| crystal | symmetry | case | theory | remark | result |
|---|---|---|---|---|---|
| CH_ad → Cad + H_ad on Co/Si-terminated CoSi(100) | - | - | harmonic transition-state theory on optB88-vdW//rev-vdW-DF2 | the same calculation in rev-vdW-DF2 missed its lab check on barriers | log10 kf(200 °C) in s⁻¹ -4.9; log10 kf(300 °C) in s⁻¹ -1.7; log10 kf(400 °C) in s⁻¹ 0.6 |
| the gas-phase dissociation AlH3(OMe2) → AlH3 + Me2O | - | - | ωB97M-V//ωB97X-D3(BJ) | not checked against measurements | D_0 0.96 eV |
| hydroxylated α-Al2O3(0001), with 15.3 bridging OH per nm² | - | Cl atom (in ClHf; bonded to Hf) of the adsorbed product of the step O-H* + (O)2HfCl2* → (O)3HfCl* + HCl (earlier: HfCl4 binds at O-H and loses Cl as HCl, then the grafted group loses Cl as HCl to another O-H), coverage 0.73 per nm² | r2SCAN ΔSCF on r2SCAN+rVV10 geometries | its lab check passed, but had no case like this; the product may have lower forms | BE(Cl 2p3/2) relative to E_vac of the surface prior to adsorption (single-line experimental calibration) 203.02 eV |
| BaPd2Bi2 | P2_1/m | r2SCAN structure, axes b < a < c | r2SCAN+SOC | without dispersion, so weakly bound layers or chains may lie too far apart | product of bulk resistivity and electron mean free path ρ0λ (constant λ, conductivity averaged over directions) 23.8 ×10⁻¹⁶ Ω m² |
| hydroxylated wurtzite ZnO(0001) surface with 5.6 OH per nm² in bridge sites | - | surface Zn atom (bonded to 3 O, and to S of the adsorbate; 1.1 Å below the adsorbate-free surface's top heavy atom) beside reacted H2S (split into SH (on Zn) and H (on O)), coverage 0.92 per nm² | HSE06 ΔSCF on r2SCAN+rVV10 geometries | its lab check passed, but had no case like this; the slab has an unscreened polarization field; the slab's own field lowers the top's lines by roughly 0.2 eV against the substrate's; other products may be lower | Zn 2p3/2 core-level shift with respect to the substrate line 0.45 eV |
| C dangling bond (three Si back bonds) near the interface of SiO2 with the polar faces of 4H-SiC | - | 0.8 Å into the 4H-SiC from interface 2, the C face, (000-1), of 4H-SiC against SiO2, total charge +1, reaction: C-H + H on an anion → bare C + H2 | r2SCAN meta-GGA | one path at one site in one model; the same calculation in HSE06 missed its lab check | energy of the initial state relative to the neutral dangling bond alone, H2 in the gas and a hole at the valence edge of 4H-SiC -2.75 eV |
| gas-phase dissociative electron attachment e⁻ + GaMeCl → GaCl + CH3⁻ | - | - | r2SCAN-D4//ωB97X-D3(BJ) | not checked against measurements | thermochemical threshold at 0 K 1.00 eV |
| GaAs | F-43m | yttrium on a gallium site at an antiphase domain boundary lying on (110), after sliding sideways from the ideal structure, charge 0, relative to its site in the bulk | PBEsol on rescaled r2SCAN geometries (VASP) | not checked against measurements; the reference site may not be converged | site energy at 0.9 Å from the fault center with 1 Ga and 3 As neighbors 0.407 eV; site energy at 3.0 Å from the fault center with 4 As neighbors -0.174 eV |
| InAl7N8 | Cm | carbon at an interstitial site (C_i), an ordered alloy, with the pure elements as reservoirs | r2SCAN with HSE06 band edges | a lower state may be missing; not checked against measurements | ΔHf (EF = E_VBM + Eg/2) 5.00 eV; q minimizing the formation energy E_f(q) at EF = Eg/2 above the VBM 1 e |
| bare MgO(100) | - | Cl atom (bonded to Si, and to Mg of the surface; one of 2 alike) of intact adsorbed SiH2Cl2, coverage 0.71 per nm² | HSE06 ΔSCF on r2SCAN+rVV10 geometries | not checked against measurements; a bond of the surface opens | Cl 2p3/2 core-electron binding energy shift (ΔCEBE) relative to Cl bound to Si in an isolated SiH2Cl2 molecule -3.50 eV |
| non-crystalline SiBCN with 8 atom % H (represented by Si28B24N54C8H10) | - | reaction Si-C + NH3 → Si-NH2 + H-C of one molecule with one Si-C bond, at one 1.81 Å bond picked as typical, with the attacked Si bonded to 2 N and 2 C, and the leaving C to 2 B and 2 Si at angles of 81°, 104° and 132° to the bond, at the transition state | r2SCAN+rVV10 | the glass is a bond-switching model; other bonds change too; the attacked bond doesn't fully break | atoms-in-molecules (AIM) charge on the Si undergoing attack 2.97 e; partial charge (Bader) on the leaving C -2.39 e; Bader charge q of the N from the incoming molecule -1.44 e; q_Bader(transferred H) 0.25 e |
| Ga2O3 with an amorphous structure | - | O atom (neighbours Ga at 1.83 Å (which has 4 O), Ga at 1.87 Å (4 O), Ga at 1.90 Å (4 O); 2.7 Å from the defect) at interstitial H (charge 0; as a hydroxyl; nearest metals Ga at 2.1 Å, Ga at 2.5 Å, Ga at 2.6 Å, Ga at 3.0 Å and Ga at 3.0 Å) | HSE06 on r2SCAN geometries | a learned potential made the glass; it may ionize in a larger cell; this form is never the stable one in HSE06 | local s spin magnetization inside the PAW sphere 0.012 electrons; α minus β p-electron population in the atom's PAW sphere 0.046 electrons |
| the reaction CH2NH* → CHNH* + H* on Ni-terminated δ-Ni2Si(100) (axes b < a < c) | - | - | rev-vdW-DF2 | this method missed its lab check | activation energy (Ea) relative to the adsorbed reactant state 0.47 eV; transition-state energy relative to the gas-phase reactant -1.08 eV |
| clean Si(001)-2×1, with its top layer of P | - | neutral Sn atom on Si's site, 2.36 nm² cell | r2SCAN+rVV10 | includes a rearrangement of the surface | Hirshfeld charge of the Sn atom (in the third atomic layer (under a dimer row)) 0.05 e |
| Ge | Fd-3m | nitrogen at a substitutional germanium site at the extrinsic stacking fault on the (111) plane, charge +1 | PBEsol on rescaled r2SCAN geometries (VASP) | not checked against measurements | segregation energy at the site closest to the fault plane (negative = bound) -0.002 eV; E_seg at the most stable site near the fault, negative for binding -0.025 eV |
| gaseous GaF3(C2H4) | - | name: (ethylene)trifluorogallium | r2SCAN-D4//ωB97X-D3(BJ) | not checked against measurements | first vertical ionization energy 11.73 eV; adiabatic ionization potential (cation consists of loosely bound fragments) 10.34 eV; adiabatic electron affinity (anion optimises to a rearranged structure) 2.00 eV; vertical electron detachment energy of the rearranged anion 3.27 eV |